DFT results

* trigonal SrCaNI in P-3m1, No. 164, (0001)-plane biaxial strain: -1.5%: DFT-PBEsol calculated electronic band gap 2.0 eV